Computed values

r2SCAN predicts that an In atom (bonded to 5 O at 2.02 to 2.49 Å) in In-Ga-O in the amorphous phase (In:Ga at. ratio 1:1) (melt-quench model no. 3, without defects) (remark: such values missed their lab check, which had only other elements; a learned potential made the glass) has a ¹¹⁵In quadrupolar coupling constant C_Q of 309 MHz and a quadrupole asymmetry parameter η of 0.47.
r2SCAN+rVV10 predicts that an inhibitor layer of trichloro(propyl)silane (bound by Si(nPr)Cl3 → SiC3H7Cl2* + Cl*) on bare (111) face of copper (in-plane cell area 1.48 nm²) (remark: this method missed its lab check on layers' densities and losses) has a reaction energy per additional molecule on increasing the coverage from 0 to 0.7 nm⁻² of -1.51 eV, a reaction energy per additional molecule on increasing the coverage from 0.7 to 1.3 nm⁻² of -1.68 eV, a reaction energy per additional molecule on increasing the coverage from 1.3 to 2 nm⁻² of -1.65 eV and a reaction energy per additional molecule on increasing the coverage from 2 to 2.7 nm⁻² of -0.25 eV.
ωB97M(2)//PBE0-D3(BJ) gives the gas-phase reaction Mo(N(CH3)2)4 → Mo(CH3NCH2)(N(CH3)2)2 + HN(CH3)2 (remark: the same calculation in ωB97M-V missed its lab check on main-group barriers; the products need a change of spin) an enthalpy barrier at 298 K for one step of 170.8 kJ mol⁻¹.
HSE06 predicts that Cl-decorated O vacancy near the interface of amorphous HfO2 on amorphous In3GaZn2O8 (0.5 Å from interface 1 on the amorphous In3GaZn2O8 side) (remark: one site in one model; a lower structure may be missing; not checked against measurements) has an E_b(Cl) at E_F = E_V of a-In3GaZn2O8 (vs. free Cl atom, E_b > 0 means bound) of 1.31 eV and a Cl binding energy with E_F at midgap of a-In3GaZn2O8 (free-atom reference, positive = bound) of 2.44 eV.
r2SCAN+rVV10 predicts that polar orthorhombic (Pca21) Hf0.5Zr0.5O2 with N on 3.12% of the anion sites and compensating vacancies on 1.56% of the O sites ((001) film, 0% epitaxial strain, one Hf16Zr16O61N2 SQS supercell) has an effective coordination number of N of 3.8 and a mean N bond length of 2.131 Å.
LDA predicts that Ca-substituted perovskite SrZrO3 (2 Ca on Sr sites per 8 formula units) (1 SQS cell, unstressed, sp. gr. P21/m, a_pc ≤ b_pc ≤ c_pc) (remark: the same calculation in r2SCAN+rVV10 missed its lab check) has a polar soft-mode frequency ω_SM along a of 108 cm^-1, a polar soft-mode frequency ω_SM along b of 107 cm^-1, a soft phonon frequency for polarization along c of 214 cm^-1, a soft-mode dielectric strength normalised to the sum over all polar phonons (E ∥ a) of 0.37, a soft-mode dielectric strength normalised to the sum over all polar phonons (E ∥ b) of 0.13 and a soft-mode share of the c-axis lattice permittivity of 0.31.
rev-vdW-DF2 predicts that SiBrI adsorbed on Si-terminated TaSi2(10-12) (remark: this method missed its lab check; some starts fell apart, so it may be short-lived) has a formation energy with HBr(g), SiH4(g), HI(g) and H2(g) as reference species of -2.33 eV.
r2SCAN gives Al on In's site next to C on O's site in bixbyite In2O3 (space group Ia-3) (charge +4, C1 symmetry, local vibrational mode: the 2nd highest of 7 found about its light atoms, mainly a stretch of O-C) (remark: its lab check passed, but had no case like this; further local modes may be missing) a Δω_harm (¹²C→¹³C at defect C) of -35.7 cm^-1 and a change in harmonic vibrational frequency on ¹⁸O labelling of one ¹⁶O lying 1.28 Å from the C of the defect of -25.6 cm^-1.
LC-ωPBE-D3(BJ)/SMD//B3LYP-D4 predicts that Ge-Si bond breaking by H2O in the water-solvated Ge(OH)2F-SiH3 cluster model of SiGe (competing associative path, not the lowest found, 3 extra explicit waters, pure water) (remark: this method missed its lab check; the vibrations don't confirm a saddle; ωB97M-V's barriers for Ge and SiGe are far above those from measured etch rates) has a free energy of activation ΔG_act (25 °C, max. rise from reactants or any prior minimum) of 197.4 kJ mol⁻¹.
r2SCAN+rVV10 gives Nb,N-codoped t-ZrO2 (P42/nmc) with 3.12% Nb on the cation sublattice and 1.56% N on the anion sublattice (relaxed lattice parameters and positions (zero stress), one Zr31NbO63N SQS, no configurational averaging) an effective coordination number of Nb of 4.4, a mean Nb bond length of 1.952 Å, an effective coordination number of Zr of 6.7, a mean Zr bond length of 2.155 Å, an effective coordination number of O of 3.3 and a mean O bond length of 2.151 Å.
HISS + transition-state theory with a kT/h prefactor gives a regular zinc–oxygen bond near the interface of amorphous SiO2 deposited on amorphous InGaZnO4 (model 2) (0.1 Å into the amorphous SiO2 from interface 1, total charge 0, reaction: Zn-O + HF → Zn-F + H-O) (remark: one path at one site in one model; an end point may not be fully relaxed; may include a change elsewhere in the stack; not checked against measurements) a lg(k_f/s⁻¹), ZPE-corrected, at 125 °C of 5.5, a lg(k_f/s⁻¹), ZPE-corrected, at 400 °C of 8.7, a log10(k_rev/s⁻¹) with zero-point energy correction at 125 °C of -0.2 and a log10(k_rev/s⁻¹) with zero-point energy correction at 400 °C of 5.4.
r2SCAN ΔSCF on HSE06 geometries predicts that a Si atom (bonded to 1 H at 1.48 Å and 3 Si at 2.34 to 2.35 Å; 0.7 Å into the Si0.75Ge0.25 from the interface) in a stack of SiO2 on Si0.75Ge0.25(110) strained to Si (remark: atoms' shifts narrowly missed their lab check; one small model of the interface; the frozen core made Si's shifts 12% too large in test molecules) has a ΔE_B(Si 2p) referenced to the average line position inside the Si0.75Ge0.25 of -0.17 eV.
PW6B95-D3(BJ)//ωB97X-D3(BJ) gives the gas-phase silylation Rh(acac)(cod) + Si2H6 → Rh(SiH3)(cod) + SiH3OC(CH3)(CHC(CH3)(O)) (acac: acetylacetonate, cod: 1,5-cyclooctadiene) (remark: not checked against measurements; a far lower saddle may exist) a ΔH_TS (298 K, singlet, step 2 of 2, vs. separated reactants) of 29.2 kJ mol⁻¹.
r2SCAN predicts that a Ga atom (bonded to 4 O; 2.19 Å from the defect) at an O vacancy (charge +2; the missing O was bonded to 1 Ga and 2 Zn; nearest metals Zn at 1.9 Å, Zn at 2.0 Å, Ga at 2.2 Å, Zn at 3.3 Å and Ga at 3.5 Å) in a-InGaZnO4 at a low density of 5.24 g/cm³ (remark: not checked against measurements; a learned potential made the glass; without the cell's charged background, about 0.2 eV higher per unit of positive charge; with the core hole its sign may differ) has an initial-state Ga 1s core-level binding energy shift relative to the Ga average in the defect-free film of -0.16 eV and an initial-state chemical shift of the Ga 1s XPS binding energy from the same atom's defect-free value of 0.58 eV.
r2SCAN gives an O atom (bonded to 3 Ga at 1.85 to 1.99 Å) (the lower in coupling of 2 such) in Ga2O3 in the amorphous phase (melt-quench model no. 3, without defects) (remark: such values missed their lab check; a learned potential made the glass; the sign means little, as η is near 1) a ¹⁷O quadrupole coupling constant (C_Q) of -4.86 MHz and a quadrupole asymmetry parameter η of 0.99.
a mean-field microkinetic model on rev-vdW-DF2 (worse than guessing on published processes) gives three-step thermal ALD of IrAl with IrH(PF3)4, AlCl3 and H2 pulses, in that order, on IrAl(110) with mixed Al–Ir termination (doses: 10 Pa for 2 s then 100 Pa for 10 s then 100 Pa for 10 s, with 5 s purges) (remark: this model missed its lab check; growth from the precursor alone may be false; no growth of IrAl, with solid AlF3 favoured; that may be false, as this functional puts deposition too far uphill; not yet steady) a net growth per cycle (GPC) of Al at 100 °C of -0.022 atoms/nm² and a net growth per cycle (GPC) of Ir at 100 °C of 0.00 atoms/nm².
HSE06 gives interstitial H atom in the vicinity of the a-Al2O3/a-In3GaZn2O8 interface (amorphous Al2O3 layer, 0.5 Å away from interface 2, bonded to 1 oxygen when the charge is +1, and to 1 indium and 1 zinc when it is -1) (remark: one site in one model; one charge is only metastable; its depth differs with its charge; this method missed its lab check) a thermodynamic charge-state transition energy (+1/-1) measured from the valence band top of amorphous Al2O3 of 4.00 eV and a (+1/-1) charge transition level below the CBM of amorphous Al2O3 of 1.44 eV.
scalar-relativistic r2SCAN predicts that an isolated pair of neutral Na and Cd atoms (lowest electronic state found, relative to the separate atoms) (remark: not checked against measurements) has a V(r = 1.8 Å) of 4.447 eV, a V(r = 2 Å) of 2.311 eV, a V(r = 2.2 Å) of 1.149 eV, a V(r = 2.4 Å) of 0.498 eV, a V(r = 2.6 Å) of 0.136 eV and a V(r = 2.8 Å) of -0.058 eV.
ωB97M-V/C-PCM//B3LYP-D4 gives the aqueous cleavage of the Si-O bond of Si(OH)F2-OSiH3 (a cluster model of SiO2) by HF2⁻ (4 further explicit waters, etchant at 1 mol/L, associative path) (remark: this method missed its lab check) a Gibbs free energy of association of the separated reactants into the reactant complex at 25 °C of 19.1 kJ mol⁻¹, a Gibbs free energy of the first transition state (Si-F bond formation and 2 H transfers) relative to the separated reactants at 25 °C of 31.1 kJ mol⁻¹, a ΔG for forming the first intermediate, an adduct, from the separate reactants at 25 °C of -8.3 kJ mol⁻¹, a ΔG(TS2, Si–F formation + H transfer) vs. separated reactants at 25 °C of 22.0 kJ mol⁻¹, a ΔG(separated reactants → adduct Int2) at 25 °C of 11.1 kJ mol⁻¹ and a relative free energy ΔG of the adduct INT3 at 25 °C with the separated reactants as reference of -3.4 kJ mol⁻¹.
LAK on r2SCAN geometries predicts that an O atom (neighbours Ga at 1.84 Å (which has 4 O), Ga at 1.88 Å (4 O), Zn at 1.96 Å (5 O); H at 2.25 Å; 2.25 Å from the defect) at interstitial H (charge 0; as H on metal; nearest metals Zn at 1.6 Å, In at 2.2 Å, Ga at 2.5 Å, Ga at 3.1 Å and Ga at 3.2 Å) in amorphous phase of In-Ga-Zn-O with 1:3:2 cation stoichiometry (remark: a learned potential made the glass; the structure isn't a minimum in HSE06; this form is never the stable one in HSE06) has a s contribution to the local spin moment in the PAW sphere of 0.002 electrons and a spin-up minus spin-down p occupancy of the atom's PAW sphere of 0.107 electrons.
r2SCAN gives a Ga atom (bonded to 4 O; to 5 O without the defect; 3.60 Å from the defect) at interstitial H (charge -1; as a hydroxyl; nearest metals Zn at 2.5 Å, Zn at 2.5 Å, Zn at 2.5 Å, Ga at 3.2 Å and Ga at 3.2 Å) in amorphous In-Ga-Zn oxide (In:Ga:Zn = 1:2:1) (remark: such values missed their lab check; a learned potential made the glass; metals trap two of the electrons, and in HSE06 such forms are almost never as stable as charge +1; includes a lasting rearrangement of the glass) a nuclear quadrupole coupling constant C_Q of ⁷¹Ga of 22.8 MHz and a quadrupole asymmetry parameter η of 0.65.
r2SCAN on HSE06 geometries gives As incorporated on the Al sublattice in sapphire (Al2O3) (charge -3, spin 1/2, about C1 symmetry, nucleus: O with 4 Al at 1.82 to 2.02 Å, 2.82 Å from the atom with the most spin) (remark: this charge is never the stable one) a ¹⁷O quadrupole coupling constant of 2.90 MHz and a spin density integrated over the atom's Voronoi cell of 0.038 electrons.
RPBE predicts that a single Ir adatom at a B step (with a triangular microfacet), with Zn in every second site of its edge, of Ir(111) (remark: the same calculation in r2SCAN+rVV10 missed its lab check on metal adatoms; the adatom is metastable, as it's lower once it enters or rearranges the surface; the added element's arrangement is assumed) has a ΔE_ads at the bottom of the step, from the free atom (negative for exothermic adsorption) of -5.530 eV.
HSE06 at r2SCAN's lattice gives the vacancy-P pair (V_Si–P_Si) in beta-Si3N4 (charge -3, Cs symmetry, local vibrational mode: the 3rd highest of 3 found about its light atoms, mostly of atoms other than the defect's P, in a phonon gap) (remark: its lab check passed, but had no case like this; further local modes may be missing; may lie within the host's longitudinal optical band) a harmonic wavenumber ν̃ of 793 cm^-1.